DFT results

formula, symmetry, case, functional, remark, result
Sr2Rh4ZnSn3, "P-4m2, #115", "aluminum-on-tin substitution (5-fold site), 16.7% Al substitution", hybrid DFT (HSE06), -, density of states within about 0.4 eV of the Fermi energy 0.336 states/eV per atom
WC-type NbN, P-6m2, "As substituting for Nb, 1 in 18", DFT (r2SCAN), -, density of states within about 0.4 eV of the Fermi energy 0.121 states/eV per atom
V2Te3, "R-3c, #167", -, DFT (LDA), -, density of states within about 0.4 eV of the Fermi energy 0.863 states/eV per atom; max. atomic spin moment ms 2.154 Bohr magnetons
palladium, -, "substitutional silver, 1 of 27 replaced", WC, -, density of states within about 0.4 eV of the Fermi energy 1.742 states/eV per atom
Ca2MgPt4Al3, P-4m2, "Zn substituting for Mg, 1 in 4", r²SCAN+D3(BJ)-ATM+SOC, -, density of states within about 0.4 eV of the Fermi energy 0.387 states/eV per atom
Cu2ZnAlTe4, "I-42m, #121", -, DFT (PBEsol), -, density of states within about 0.4 eV of the Fermi energy 0.441 states/eV per atom
Fe6Ga2Al, C2/m, "neutral Al-on-Ga antisite, 27-atom cell", DFT (r2SCAN), -, density of states within about 0.4 eV of the Fermi energy 0.395 states/eV per atom; electron spin polarization in an energy window around EF -31.62 %; total magnetic moment per cell 45.41 Bohr magnetons; max. atomic spin moment ms 2.726 Bohr magnetons
La4Ge3, "I-43d, #220", "neutral hydrogen interstitial, supercell size: 28 atoms", DFT (LDA), doubtful, density of states within about 0.4 eV of the Fermi energy 0.629 states/eV per atom
YNi2Zn3, P6/mmm, "neutral Y vacancy, 36-atom cell", hybrid DFT (HSE06), -, density of states within about 0.4 eV of the Fermi energy 0.427 states/eV per atom
Pt3CuAl6, P3m1, "neutral B interstitial, 40-atom cell", r²SCAN-L, -, density of states within about 0.4 eV of the Fermi energy 0.189 states/eV per atom
Sr2Pd3AlSi4, "C222, #21", -, HISS, -, density of states within about 0.4 eV of the Fermi energy 0.290 states/eV per atom
Ga2NAs, "Pm, #6", "neutral arsenic vacancy (site 3 of 3), supercell size: 24 atoms", r²SCAN+D3(BJ), -, density of states within about 0.4 eV of the Fermi energy 0.129 states/eV per atom
La4Ag3Cu, "P4/mmm, #123", "cadmium-on-silver substitution (8-fold site), 1 of 12 replaced", DFT (r2SCAN), -, density of states within about 0.4 eV of the Fermi energy 0.964 states/eV per atom
Sr4GaBi, "C2/c, #15", -, vdW-DF2, -, density of states within about 0.4 eV of the Fermi energy 0.638 states/eV per atom
Zr3SiO, "Cmcm, #63", "lead-on-zirconium substitution (site 2 of 2), 5.56% Pb substitution", TM, -, density of states within about 0.4 eV of the Fermi energy 0.473 states/eV per atom
Ni3Si4, C2/m, -, LDA (VWN), -, density of states within about 0.4 eV of the Fermi energy 0.325 states/eV per atom
Sr4Zn, "I4/mmm, #139", "neutral strontium vacancy (13-fold site), supercell size: 25 atoms", hybrid DFT (HSE06), -, density of states within about 0.4 eV of the Fermi energy 0.973 states/eV per atom
Sr2Ag3Zn, "Fmmm, #69", "magnesium-on-zinc substitution, 1 of 6 replaced", DFT (r2SCAN), -, density of states within about 0.4 eV of the Fermi energy 0.498 states/eV per atom
TmNi4In, "F-43m, #216", -, DFT (r2SCAN), -, density of states within about 0.4 eV of the Fermi energy 1.334 states/eV per atom; electron spin polarization in an energy window around EF -53.95 %; max. atomic spin moment ms 1.671 Bohr magnetons
Co2NiAl5, "R-3m, #166", "mercury-on-aluminum substitution (site 3 of 3), 5% Hg substitution", TM, -, density of states within about 0.4 eV of the Fermi energy 0.796 states/eV per atom; electron spin polarization in an energy window around EF -51.72 %; total magnetic moment per cell 14.51 Bohr magnetons; max. atomic spin moment ms 1.499 Bohr magnetons
TiFeNiAl, "F-43m, #216", "neutral nickel vacancy, supercell size: 32 atoms", DFT (LDA), -, density of states within about 0.4 eV of the Fermi energy 0.670 states/eV per atom; electron spin polarization in an energy window around EF 0.66 %; total magnetic moment per cell 0.248 Bohr magnetons
Zr2IrPtSi2, "Pmn2_1, #31", -, SCAN+rVV10, -, density of states within about 0.4 eV of the Fermi energy 0.449 states/eV per atom
fluorite americium dioxide, -, -, hybrid DFT (HSE06), doubtful, density of states within about 0.4 eV of the Fermi energy 0.449 states/eV per atom; electron spin polarization in an energy window around EF 100 %
platinum, "P6_3/mmc, #194", "(10-10) surface plane, film 9.5 angstroms in thickness", DFT (r2SCAN), -, density of states within about 0.4 eV of the Fermi energy 1.149 states/eV per atom
HfZrTi3N5, "R3m, #160", -, TM, -, density of states within about 0.4 eV of the Fermi energy 0.386 states/eV per atom
L11 PtCu, "R-3m, #166", -, r²SCAN+SOC, -, density of states within about 0.4 eV of the Fermi energy 0.502 states/eV per atom
TaPdNiTe3, -, "neutral Te vacancy (next to 3 Pd and 1 Ta) in a sheet, 36-atom cell", hybrid DFT (HSE06), -, density of states within about 0.4 eV of the Fermi energy 0.223 states/eV per atom
L12 NbRh3, -, "aluminum-on-rhodium substitution, 4.17% Al substitution", HSEsol, -, density of states within about 0.4 eV of the Fermi energy 0.383 states/eV per atom
MgYGe, I4/mmm, "Al substituting for Ge, 1 in 10", r²SCAN+SOC, -, density of states within about 0.4 eV of the Fermi energy 0.356 states/eV per atom
La2AgSi, P21/m, "neutral Ag vacancy, 32-atom cell", DFT (r2SCAN), -, density of states within about 0.4 eV of the Fermi energy 0.923 states/eV per atom
YScGa, "P4/nmm, #129", "zirconium-on-yttrium substitution, 1 of 8 replaced", SCAN+rVV10, -, density of states within about 0.4 eV of the Fermi energy 1.079 states/eV per atom
Mg3Y3PtPd2, P31m, "neutral Mg-on-Pd antisite, 54-atom cell", DFT (r2SCAN), -, density of states within about 0.4 eV of the Fermi energy 0.697 states/eV per atom